First-principles data

According to r²SCAN molecular dynamics, the recoil ejection of CH3 from the surface of α-cristobalite SiO2(101) with 4.9 OCH3 per nm² (kick along the outward normal to the group CH3 as a whole, which has 1 C-O bond to the surface and whose C lies 1.02 Å below the highest atom, 1.63 nm² cell at 0 K, one trajectory after a recoil of 6.186 eV) has a magnetic moment within the CH3's atomic spheres (at 6.09 fs) of 0.00 μB, a magnetic moment within the CH3's atomic spheres (at 13.88 fs) of 0.00 μB, a magnetic moment within the CH3's atomic spheres (at 23.36 fs) of 0.00 μB, a magnetic moment within the CH3's atomic spheres (at 38.75 fs) of 0.26 μB, a magnetic moment within the CH3's atomic spheres (at 65.75 fs) of 0.40 μB and a magnetic moment within the CH3's atomic spheres (at 109.25 fs) of 0.43 μB.
According to r²SCAN molecular dynamics, the recoil ejection of CH3 from the surface of Si(111), with one CH3 on each top Si atom (kick along the outward normal to the group CH3 as a whole, which has 1 C-Si bond to the surface and whose C lies 0.40 Å below the highest atom, 1.15 nm² cell at 0 K, one trajectory after a recoil of 3.687 eV) has a magnetic moment within the CH3's atomic spheres (at 8.21 fs) of 0.00 μB, a magnetic moment within the CH3's atomic spheres (at 18.71 fs) of 0.00 μB, a magnetic moment within the CH3's atomic spheres (at 32.21 fs) of 0.34 μB, a magnetic moment within the CH3's atomic spheres (at 51.71 fs) of 0.41 μB and a magnetic moment within the CH3's atomic spheres (at 77.21 fs) of 0.44 μB.